Simulation summary

LiCrSi$_2$O$_6$ (P2$_1$/c) was studied in r2SCAN+U, where its electron effective mass m$_n$* (density of states) equals 12 m₀, its effective conduction band density of states (300 K) equals 1e+21 cm⁻³, its E(next same-spin CB) − E(lowest CB) equals 0.00 eV, its hole mass equals 13 m₀, its density of states effective mass of holes equals 12 m₀ and its valence-band effective DOS at 300 K equals 1.1e+21 cm⁻³.

Within r2SCAN, Ca$_2$Ni$_2$In (C2/c) is found to have a calcium 3d density of states at the Fermi energy per eV per calcium atom of 0.25, a nickel 3d density of states at the Fermi energy per eV per nickel atom of 0.51, an indium 5s density of states at the Fermi energy per eV per indium atom of 0.042 and an indium 5p density of states at the Fermi energy per eV per indium atom of 0.74.

NbWZn$_4$ (F$\bar{4}$3m) was studied in r2SCAN, where its ε$_1$ at 633 nm equals 5.9 and its imaginary part of the dielectric function at 633 nm equals 20.

MgScInBr$_6$ (P312) was studied in r2SCAN+rVV10, where its valence-band hole effective mass within the ab plane equals 0.94 m₀ and its hole eff. mass (c direction) equals 0.52 m₀.